First-principles data

[PBEsol] 4H-SiC (space group P63mc), interstitial Ta, 4H polytype, charge +3 (remark: from a small supercell, whose images affect the defect strongly): Ta self-force constant along the softest principal axis = 33.1 eV/Å², intermediate principal value of the onsite force-constant tensor Φii of the tantalum atom = 35.5 eV/Å², maximum principal value of the onsite force-constant tensor Φii of the tantalum atom = 42.1 eV/Å²